cubic AlPdZrHf (space group F-43m)
functional: PET-OMat-S (machine-learned potential)
average volume per atom: 18.7 Å3/atom

tetragonal MgGeSi2N4 (space group I-4)
functional: MACE-MPA-0 (machine-learned potential)
wavenumber of the lowest-lying optical phonon at the Brillouin zone centre (negative if imaginary): 69.24 cm^-1

trigonal MoNbN2 (space group P-3m1), (0001) in-plane biaxial strain of -0.8%
functional: PET-OMat-S (machine-learned potential)
average volume per atom: 10.4 Å3/atom

trigonal GaBNP (space group P3m1)
functional: GGA-PBEsol
remark: without LO-TO splitting
highest optical phonon frequency at Γ: 899 cm^-1

tetragonal SnPbCs2Cl6 (space group P4/m), uniaxial strain ε = -1% along [110]
functional: PET-OMAD-S+D3(BJ) (machine-learned potential)
ΔE vs. the undeformed cell: 0.379 meV/atom
uniaxial normal stress (compression negative): -0.373 GPa

orthorhombic VTi2ZrSi4 (space group Pmmm)
functional: PET-OMAD-S (machine-learned potential)
average volume per atom: 14.6 Å3/atom

hexagonal AlHf (space group P-6m2), ε = +2% along [1-100], all other strain components zero
functional: vdW-DF-cx
DOS near EF (about ±0.2 eV): 1.101 states/eV per atom
mean Fermi velocity ⟨vF⟩: 3.716 10⁵ m/s
ΔE vs. the undeformed cell: 2.994 meV/atom
uniaxial normal stress (compression negative): 2.477 GPa

orthorhombic Ta5Zr2TiSi4 (space group Cmm2)
functional: r2SCAN meta-GGA
computed Eg: 0.00 eV

GaInSe2, ultrathin sheet, in-plane uniaxial ε = -0.8%, ⊥ shortest lattice translation
functional: SCAN
computed Eg: 1.77 eV

trigonal TiSSe (space group P-3m1)
functional: GFN1-xTB (tight binding)
remark: doubtful: it relaxed to a cell whose proportions differ from the given one's by over 8%
Fermi-level density of states: 0.478 states/eV per atom

orthorhombic WNbO5 (space group Pmc21)
functional: GGA-PBEsol
formation energy: -2.28 eV per atom

rhombohedral nickel bromide (NiBr2) (space group R-3m), (0001) in-plane biaxial strain of +1.6%
functional: vdW-DF-C09
net spin moment: 0.67 μB per atom

argutite (germanium dioxide), sheared by +2.25% between the [100] and [001] axes
functional: mBJ
computed minimum direct band gap: 3.082 eV
expt.: unstrained GeO2 (rutile, P42/mnm): band gap 4.68 eV

hexagonal titanium dioxide (TiO2) (space group P6222)
functional: GGA-PBE
remark: doubtful
wavenumber of the lowest-lying optical phonon at the Brillouin zone centre (negative if imaginary): 11.26 cm^-1

CuPt-ordered Ga2PAs, uniaxial strain ε = +0.5% along [11-20]
functional: GFN1-xTB (tight binding)
average volume per atom: 23.2 Å3/atom

ScGaN2 (space group R-3m), +1.5% uniaxial strain along [0001]
functional: GGA-PBEsol
hole effective mass (harmonic mean over directions): 0.572 m_0